## C₂H₄* on Rh(211)
rev-vdW-DF2 results
shortest bond from adsorbate C to surface Rh: 2.11 Å
longest C-H bond length within the adsorbate: 1.13 Å
C-C bond length within the adsorbate: 1.43 Å